Simulation summary

| formula | system | functional | remark | core-level C 1s binding-energy shift (relative to C bonded to 3 H and C in gaseous Mo(NtBu)2(NMe2)2) [eV] | initial-state part of the C 1s shift (relative to C bonded to 3 H and C in gaseous Mo(NtBu)2(NMe2)2) [eV] | final-state (screening) part of the C 1s shift (relative to C bonded to 3 H and C in gaseous Mo(NtBu)2(NMe2)2) [eV] |
|---|---|---|---|---|---|---|
| α-cristobalite SiO2(101) with 4.9 Q³ silanols/nm² | C atom (in C8H19MoN2; bonded to 3 H and C; one of 6 alike) of the adsorbed product of the step O-Mo(NtBu)2(NMe2)* → O-MoH(NtBu)2* + MeN=CH2 (earlier: Mo(NtBu)2(NMe2)2 binds at O-H and loses NMe2 as HNMe2), adsorbed at a surface density of 0.61 × 10¹⁴ per cm² | r2SCAN ΔSCF on r2SCAN+rVV10 geometries | not checked against measurements; the product may have lower forms | 0.12 | 0.52 | -0.40 |